Sc2GaF9 (P-3m1) (-3.6% uniaxial strain along [0001]) was studied in PBEsol (remark: doubtful), where its hole eff. mass (directional harmonic avg.) equals 3.092 m0. Within HSE06, GaBN2 (P-4m2) (+1% uniaxial strain along [110]) (remark: doubtful: the result may have an error that comes from the set-up or the analysis) is found to have a hole eff. mass (directional harmonic avg.) of 0.566 m0. W2MoSe6 (No. 187) (at a pressure of 0.5 GPa) was studied in rev-vdW-DF2, where its hole eff. mass (directional harmonic avg.) equals 0.977 m0. Within rev-vdW-DF2, LaFCl2 (No. 160) is found to have a hole eff. mass (directional harmonic avg.) of 1.116 m0. Within vdW-DF2, C (No. 12) (uniaxial [100] strain of +1%) is found to have a hole eff. mass (directional harmonic avg.) of 0.571 m0, a strain energy E_s of 1.877 meV per atom and an applied uniaxial stress (σ > 0 for tension) of 9.745 GPa. Experimentally, C (diamond, Fd-3m) has a hole mass of 1.1 m_e (single crystal, effective mass from Hall data, natural p-type, Hall measurements). Cs4Ag2PAs (No. 38) was studied in LDA, where its hole eff. mass (directional harmonic avg.) equals 1.004 m0. Within r2SCAN, BaSr3O3 (No. 44) ((001)-plane biaxial strain: -0.5%) is found to have a hole eff. mass (directional harmonic avg.) of 0.591 m0, a strain energy E_s of 0.176 meV per atom and an avg. in-plane stress (+ = tension) of -0.162 GPa. Within vdW-DF-cx, ICl3 (P-1) is found to have a hole eff. mass (directional harmonic avg.) of 2.371 m0. Li2GeF6 (R3) was studied in HSE06 (remark: doubtful), where its hole eff. mass (directional harmonic avg.) equals 7.018 m0. Within rVV10, C16H6S6 (No. 15) (at a pressure of 0.5 GPa) is found to have a hole eff. mass (directional harmonic avg.) of 1.181 m0. Y2Zr2S7 (No. 227) was studied in r2SCAN (remark: doubtful), where its hole eff. mass (directional harmonic avg.) equals 0.525 m0. Within PBEsol+D3(BJ), In3GaS4 (No. 156) is found to have a hole eff. mass (directional harmonic avg.) of 0.285 m0. AgCN (No. 160) ((11-20)-plane biaxial strain: +1%) was studied in mTASK, where its hole eff. mass (directional harmonic avg.) equals 1.889 m0. Within vdW-DF-cx, Na6AsPS8 (No. 6) (remark: doubtful) is found to have a hole eff. mass (directional harmonic avg.) of 4.535 m0. Within r2SCAN, Cu2HgTiS2Se2 (No. 42) (remark: doubtful) is found to have a hole eff. mass (directional harmonic avg.) of 0.561 m0. Within r2SCAN, Ga4AlP2As3 (No. 44) ((010)-plane biaxial strain: +1.2%) is found to have a hole eff. mass (directional harmonic avg.) of 0.199 m0, a median energy of optical transitions of 4.599 eV, a strain energy E_s of 3.189 meV per atom and an avg. in-plane stress (+ = tension) of 2.021 GPa. Within PBEsol, LiNb13O33 (No. 12) (under +0.75% shear between [100] and [010]) (remark: doubtful: the cells may differ in a second way, such as a distortion that only some of them made, so their differences needn't come from the stated change) is found to have a hole eff. mass (directional harmonic avg.) of 7.873 m0 and a strain energy E_s of 0.023 meV per atom. CS2 (No. 136) (at a pressure of 2 GPa) was studied in r2SCAN+rVV10 (remark: doubtful), where its hole eff. mass (directional harmonic avg.) equals 0.759 m0. GaNF (No. 12) was studied in optB86b-vdW (remark: doubtful), where its hole eff. mass (directional harmonic avg.) equals 2.479 m0. Within r2SCAN, PbZrO3 (No. 38) ([001] axis strained by +1.5%, remaining dimensions unchanged) is found to have a hole eff. mass (directional harmonic avg.) of 0.630 m0, a strain energy E_s of 1.807 meV per atom and an applied uniaxial stress (σ > 0 for tension) of 2.568 GPa. MgZnC (P4222) was studied in vdW-DF3-opt1, where its hole eff. mass (directional harmonic avg.) equals 0.152 m0 and its ΔE vs. F-43m order equals 94.87 meV per atom. Within TASK, CsK2TlCl4 (P2/m) is found to have a hole eff. mass (directional harmonic avg.) of 2.415 m0 and a median energy of optical transitions of 12.29 eV. Within PBEsol+D3(BJ), Ba2OHI (No. 2) (P-1 ordering, 57% unlike pairs) is found to have a hole eff. mass (directional harmonic avg.) of 2.977 m0. Within r2SCAN, HfZr3Se12 (No. 8) is found to have a hole eff. mass (directional harmonic avg.) of 0.570 m0. IrSi4O10 (P4/ncc) was studied in LDA+U, where its hole eff. mass (directional harmonic avg.) equals 3.294 m0 and its highest spin magnetic moment among all atomic sites equals 1.730 Bohr magnetons. Within LDA, BeCu2GeS4 (No. 82) is found to have a hole eff. mass (directional harmonic avg.) of 0.478 m0. Within r2SCAN, MgMn2SiO6 (R3) (remark: not the ground state) is found to have a hole eff. mass (directional harmonic avg.) of 1.442 m0 and a highest spin magnetic moment among all atomic sites of 4.411 Bohr magnetons. Rb2SrCdAs2 (No. 115) was studied in HSE06 (remark: doubtful), where its hole eff. mass (directional harmonic avg.) equals 0.884 m0. Within OFR2, Li5PTe (P4/mmm) (remark: doubtful) is found to have a hole eff. mass (directional harmonic avg.) of 0.510 m0. Within r2SCAN, Ti3Pt2NiSi3 (No. 8) (remark: doubtful) is found to have a hole eff. mass (directional harmonic avg.) of 0.914 m0. TiMnO4 (No. 14) ((001)-plane biaxial strain: +1%) was studied in r2SCAN, where its hole eff. mass (directional harmonic avg.) equals 2.176 m0, its highest spin magnetic moment among all atomic sites equals 2.753 Bohr magnetons, its strain energy E_s equals 2.294 meV per atom and its avg. in-plane stress (+ = tension) equals 4.166 GPa. Within r2SCAN, YGaSe3 (No. 62) is found to have a hole eff. mass (directional harmonic avg.) of 0.409 m0.